Simulation summary

compound	symmetry	system	functional	remark	γ_surf [J/m^2]
SrScSn	P4/nmm	(100) surface, 4.8 Å film	PET-OMAD-S (machine-learned potential)	-	0.74
HPN2(1 0 0) surface	P212121	film thickness 9.3 Å	LDA	doubtful: it includes the strain energy of another functional's geometry	2.20
Zr2TiGe2 (zirconium titanium germanide)	P4/mbm	(1 0 1) surface, film thickness 11.6 Å	HSE06	doubtful: it includes the strain energy of another functional's geometry	2.22
ZrMo2SiC4(11-20) surface	P3m1	film thickness 8.5 Å	HSE06	doubtful: it includes the strain energy of another functional's geometry	2.07